Calculated properties

ωB97M-V/SMD//B3LYP-D4 predicts that the second intermediate formed during Si–N scission of Si(NH$_{2}$)$_{2}$F-NHSiH$_{3}$ (Si3N4 cluster model) by aqueous HCl (3 further explicit waters, etchant at 1 mol/L, its parts already together, associative path; at this point: adduct) has a Wiberg bond index of the Si–N bond to the leaving group of 0.78, an intrinsic atomic orbital (IAO) charge on the Si center of 1.81 e, an IAO charge on the leaving N of -1.18 e and a new-bond Si–O Wiberg index of 0.64.

r2SCAN ΔSCF gives an In atom (with a share of the trapped electrons; neighbours O at 2.09, 2.18, 2.23 and 2.49 Å; nearest metal Zn at 3.06 Å; 1.69 Å from the defect) at an O vacancy (charge 0; the missing O was bonded to 3 In and 1 Zn; nearest metals In at 1.7 Å, In at 2.1 Å, Zn at 2.3 Å, In at 2.4 Å and Zn at 3.3 Å) in amorphous oxide with a metal composition of In:Ga:Zn = 4:1:1 (remark: not checked against measurements; a learned potential made the glass; it may ionize in a larger cell) a core-electron binding energy shift ΔCEBE of In 3d from the In mean in the defect-free film of -0.53 eV.

r2SCAN+rVV10 predicts that MoO2Cl2 adsorbed on a full inhibitor layer of butanethiol (bound by BuSH + OH* → C4H9S* + H2O; 3.0 per nm²), less one molecule per cell, on hydroxylated monoclinic ZrO$_{2}$ ($\bar{1}$11) surface with a bridging OH density of 4.5 nm⁻² (slab cell with a surface area of 1.33 nm²) (remark: not checked against measurements) has an energy change on adsorption of the intact molecule (negative if bound) of -2.38 eV.

ωB97M-V//ωB97X-D3(BJ) gives gaseous MnS2⁺ (rearranged, cation of: manganese disulfide) (remark: spin-contaminated) a multiplicity of the most stable spin state of 3.